With DFT-PBEsol, we obtain for KTlO2 in R-3m an elastic stiffness constant C33 of 127.0 GPa, an elastic stiffness constant C44 of 32.14 GPa, a Poisson's ratio from the Hill-averaged bulk and shear moduli of 0.321, a polycrystalline longitudinal sound velocity of 4.164 km s⁻¹, an aggregate shear-wave velocity VS of 2.139 km s⁻¹ and a Debye temperature from elastic constants of 285.9 K.
With LAK, we obtain for HfSiC2 in P-4m2 a calculated minimum direct band gap of 0.261 eV.
With MACE-MPA-0 (machine-learned potential), we obtain for ordered Sn0.25Si0.75 in Fmm2 (+1% biaxial strain in the (001) plane, other dimensions held) an energy relative to the unstrained structure of 2.127 meV per atom and a mean biaxial stress (tension positive) of 1.317 GPa.
With DFT-PBEsol, we obtain for B2AsSb in R3m (+1.5% uniaxial strain along [0001], other dimensions held) a conduction-band effective mass of 0.30 m₀.
With B3LYP, we obtain for ScAlN2 in P4/mmm (+3.6% uniaxial strain along [110]) a calculated minimum direct band gap of 2.312 eV.
Calculations on PtS in P42/mmc with DFT-PBEsol yield a modulus of rigidity (Hill average) of 33.85 GPa, a modulus of elasticity (Hill average) of 94.40 GPa, an elastic stiffness constant C11 of 210.8 GPa, an elastic stiffness constant C12 of 66.15 GPa, an elastic stiffness constant C13 of 139.7 GPa and an elastic stiffness constant C33 of 326.8 GPa.
Calculations on Rb3TaO8 in I-42m with PET-OMAD-S (machine-learned potential) yield a modulus of rigidity (Hill average) of 10.99 GPa, a modulus of elasticity (Hill average) of 29.66 GPa, an elastic stiffness constant C11 of 62.75 GPa, an elastic stiffness constant C12 of 33.14 GPa, an elastic stiffness constant C13 of 20.33 GPa and an elastic stiffness constant C33 of 37.39 GPa.
Calculations on RuCoSi2 in P4/mmm with DFT (LDA) (remark: doubtful: it includes the strain energy of another functional's geometry) yield a ΔHf of -0.62 eV per atom.